r²SCAN+rVV10 gives the band of the antisymmetric deformation of CH3 bonded to Si (4 modes per cell) at the reacting site after the step O-H* + SiMe3(NEt2) → O-SiMe2(NEt2)* + CH4 on α-cristobalite SiO₂(101) slab bearing 4.9 single silanols (≡Si-OH) per square nanometer of surface (1.6 nm² surface cell) (remark: such values missed their lab check in r2SCAN+rVV10; the product may have lower forms) a harmonic freq. (intensity-weighted avg.) of 1448 1/cm and an ω_harm (D in place of H) of 1043 1/cm.